First-principles data

Formula & Symmetry & System & Functional & Remark & Result \\
\hline
In6TeO12 & R-3 & In vacancy & r2SCAN with HSE06 band edges & further charges may be stable & transition level ε(2−/0) measured from the VBM 1.89 eV; transition level ε(2−/0) measured down from the CBM 0.98 eV; transition level ε(3−/2−) measured from the VBM 1.93 eV; transition level ε(3−/2−) measured down from the CBM 0.95 eV \\
4H-SiC & P63mc, #186 & S atom occupying a C lattice site complexed with an O atom occupying a C lattice site & hybrid DFT (HSE06) & - & transition level ε(+/2+) measured from the VBM 2.71 eV; transition level ε(+/2+) measured down from the CBM 0.43 eV; transition level ε(0/+) measured from the VBM 2.85 eV; transition level ε(0/+) measured down from the CBM 0.29 eV \\
wolframite-type MgMoO4 & - & Mg self-interstitial & hybrid DFT (HSE06) & further charges may be stable & transition level ε(+/2+) measured from the VBM 3.09 eV; transition level ε(+/2+) measured down from the CBM 0.85 eV; transition level ε(0/+) measured from the VBM 3.40 eV; transition level ε(0/+) measured down from the CBM 0.55 eV \\
ordered Cd0.5Zn0.5Te & I-42d, #122 & Zn vacancy & r2SCAN+rVV10 with HSE06 band edges & - & transition level ε(−/0) measured from the VBM 0.25 eV; transition level ε(−/0) measured down from the CBM 1.63 eV; transition level ε(2−/−) measured from the VBM 0.45 eV; transition level ε(2−/−) measured down from the CBM 1.43 eV \\
strontium copper zinc oxide (Sr9Cu2Zn4O14) & C2/m, #12 & Mg atom occupying a Cu lattice site & hybrid DFT (HSE06) & further charges may be stable & transition level ε(−/+) measured from the VBM 3.58 eV; transition level ε(−/+) measured down from the CBM 0.05 eV \\
BaSnF6 & R-3 & Ni on Sn's site & DD-RSH-CAM & - & transition level ε(4−/2−) measured from the VBM 10.17 eV; transition level ε(4−/2−) measured down from the CBM 1.62 eV \\
MgGeTeO6 & P-31c & O vacancy & r2SCAN with HSE06 band edges & further charges may be stable & transition level ε(+/2+) measured from the VBM 1.84 eV; transition level ε(+/2+) measured down from the CBM 2.89 eV; transition level ε(0/+) measured from the VBM 2.25 eV; transition level ε(0/+) measured down from the CBM 2.48 eV \\
argyrodite Ag7PS6 & - & F atom occupying a S lattice site, Wyckoff position 12b at (0.11, 0.62, 0.12) & DD-RSH-CAM & - & transition level ε(−/+) measured from the VBM 1.86 eV; transition level ε(−/+) measured down from the CBM 0.42 eV \\
gallium niobium oxide (GaNbO4) & C2/m, #12 & N atom occupying an O lattice site, crystallographic site 4i, (x, y, z) = (0.36, 0, 0.3) & hybrid DFT (HSE06) & - & transition level ε(0/+) measured from the VBM 1.20 eV; transition level ε(0/+) measured down from the CBM 3.92 eV; transition level ε(−/0) measured from the VBM 2.19 eV; transition level ε(−/0) measured down from the CBM 2.93 eV \\
silver mercury gallium sulfide (AgHg2GaS4) & I-42m, #121 & Hg vacancy & r2SCAN with HSE06 band edges & further charges may be stable & transition level ε(2+/4+) measured from the VBM 0.10 eV; transition level ε(2+/4+) measured down from the CBM 1.09 eV; transition level ε(−/2+) measured from the VBM 0.47 eV; transition level ε(−/2+) measured down from the CBM 0.72 eV; transition level ε(2−/−) measured from the VBM 0.50 eV; transition level ε(2−/−) measured down from the CBM 0.69 eV \\
LaCuOSe & P4/nmm, #129 & N atom occupying a Se lattice site & r2SCAN with HSE06 band edges & - & transition level ε(−/0) measured from the VBM 0.88 eV; transition level ε(−/0) measured down from the CBM 1.83 eV \\
LaSeF & P63/mmc, #194 & Ni atom occupying a La lattice site & DD-RSH-CAM & further charges may be stable & transition level ε(−/+) measured from the VBM 0.14 eV; transition level ε(−/+) measured down from the CBM 2.92 eV \\
Si2N2O & Cmc21, #36 & silicon–nitrogen divacancy & DFT (r2SCAN) & v_N–v_Si(-1) can rearrange into a lower defect; v_N–v_Si can rearrange into a lower defect & transition level ε(−/0) measured from the VBM 1.33 eV \\
zinc-blende GaAs & - & O atom occupying an As lattice site complexed with a Ga-on-As antisite defect & hybrid DFT (HSE06) & - & transition level ε(0/+) measured from the VBM 0.29 eV; transition level ε(0/+) measured down from the CBM 1.06 eV; transition level ε(−/0) measured from the VBM 0.49 eV; transition level ε(−/0) measured down from the CBM 0.86 eV \\
ordered CdTe0.2S0.8 & I-4m2, #119 & Li atom occupying a Cd lattice site, Wyck. 4e, frac. coords [0, 0, 0.41] & r2SCAN+rVV10 with HSE06 band edges & - & transition level ε(−/0) measured from the VBM 0.09 eV; transition level ε(−/0) measured down from the CBM 1.29 eV \\
antifluorite Mg2C & - & Sc atom occupying a Mg lattice site & r2SCAN with HSE06 band edges & - & transition level ε(0/+) measured from the VBM 1.38 eV; transition level ε(0/+) measured down from the CBM 0.02 eV \\
ordered Hf0.5Zr0.5O2 & Pc, #7 & Zr vacancy complexed with a F atom occupying an O lattice site, alloy in an ordered configuration & PBE0 & F_O–v_Zr(+1) can rearrange into a lower defect; the host may rearrange around F_O–v_Zr(+1); the host may rearrange around F_O–v_Zr(0); F_O–v_Zr can rearrange into a lower defect & transition level ε(0/+) measured from the VBM 1.48 eV \\
2H-CuInO2 & P63/mmc, #194 & C atom occupying an O lattice site & r2SCAN with HSE06 band edges & - & transition level ε(−/0) measured from the VBM 1.28 eV; transition level ε(−/0) measured down from the CBM 0.40 eV \\
mullite-type Bi2Al4O9 & - & Sn atom occupying a Bi lattice site & r2SCAN with HSE06 band edges & - & transition level ε(0/+) measured from the VBM 1.43 eV; transition level ε(0/+) measured down from the CBM 2.66 eV; transition level ε(−/0) measured from the VBM 2.16 eV; transition level ε(−/0) measured down from the CBM 1.94 eV \\
calcium lanthanum niobium oxide (Ca2LaNbO6) & Pc, #7 & O vacancy, Wyckoff site 2a, x = 0.39, y = 0.43, z = 0.19 & r2SCAN with HSE06 band edges & further charges may be stable & transition level ε(+/2+) measured from the VBM 3.54 eV; transition level ε(+/2+) measured down from the CBM 1.56 eV; transition level ε(0/+) measured from the VBM 4.22 eV; transition level ε(0/+) measured down from the CBM 0.88 eV \\
Ag3VSe3S & R3m, #160 & vanadium vacancy & hybrid DFT (HSE06) & - & transition level ε(0/+) measured from the VBM 0.33 eV; transition level ε(0/+) measured down from the CBM 1.22 eV; transition level ε(−/0) measured from the VBM 0.93 eV; transition level ε(−/0) measured down from the CBM 0.62 eV \\
diamond cubic Si & Fd-3m, #227 & substitutional Se atom complexed with a substitutional As atom & DFT (r2SCAN) & - & transition level ε(0/+) measured from the VBM 0.65 eV \\
alpha-quartz SiO2 & - & Ga atom occupying a Si lattice site complexed with a B atom occupying a Si lattice site & PBE0 & - & transition level ε(2−/−) measured from the VBM 4.04 eV \\
SrSiO3 & P-1, #2 & O self-interstitial & DD-RSH-CAM & - & transition level ε(0/+) measured from the VBM 2.33 eV; transition level ε(0/+) measured down from the CBM 6.22 eV; transition level ε(−/0) measured from the VBM 4.50 eV; transition level ε(−/0) measured down from the CBM 4.06 eV; transition level ε(2−/−) measured from the VBM 5.06 eV; transition level ε(2−/−) measured down from the CBM 3.49 eV \\